Computed values

Formula & Case & Method & Remark & Quadrupole coupling C_Q of ¹⁷O [MHz] \\
\hline
amorphous InGaZnO4 & O atom (bonded to 1 In, 2 Ga and 1 Zn; to 2 Ga and 1 Zn without the defect; 3.10 Å from the defect) at an O vacancy holding one H (charge -1; as H on metal; the missing O was bonded to 1 In and 2 Ga; nearest metals Ga at 1.5 Å, Zn at 1.6 Å, Zn at 2.3 Å, Ga at 2.5 Å and Ga at 3.0 Å) & HSE06 on r2SCAN geometries & such values missed their lab check; a learned potential made the glass; metals trap two of the electrons, and in HSE06 such forms are almost never as stable as charge +1 & 3.43 \\